Computed values

FeI2F in P42/mmc by r2SCAN+rVV10 => volume 27 Å³/atom